Calculated properties

tetragonal BaMnCuAs$_2$ [P4/nmm] was studied in r²SCAN, where its enthalpy of formation equals -0.8 eV atom⁻¹.
Within r²SCAN, hexagonal Sm$_3$NiAl$_3$Ge$_2$ [P$\bar{6}$2m] is found to have an enthalpy of formation of -0.8 eV atom⁻¹.
Within vdW-DF3-opt2, tetragonal LiCuPO$_4$ [I$\bar{4}$] is found to have an enthalpy of formation of -1.9 eV atom⁻¹.
Within r²SCAN, tetragonal InGePN$_4$ [I$\bar{4}$] is found to have an enthalpy of formation of -0.3 eV atom⁻¹.
monoclinic LaBi$_2$NiReO$_9$ [P2$_1$] was studied in r2SCAN+U, where its enthalpy of formation equals -2.0 eV atom⁻¹.
monoclinic Cs$_3$Fe$_2$S$_4$ [P2/m] was studied in r²SCAN, where its enthalpy of formation equals -1.1 eV atom⁻¹.
Within r2SCAN+rVV10, tetragonal MgAu$_2$O$_4$ [I4$_1$/a] is found to have an enthalpy of formation of -0.7 eV atom⁻¹.
Within GGA-PBE, CsPbVS4 [I222] is found to have an enthalpy of formation of -0.9 eV atom⁻¹.